Calculated properties

RPBE on rescaled r²SCAN geometries gives an isolated 0.65 nm thick (0001) slab of osmium (P63/mmc) (3 atomic layers thick, top surface covered by an ordered chlorine overlayer at 7.7 atoms nm⁻²) a Fermi-level DOS normalized per conductor atom of 0.680 states/(eV atom).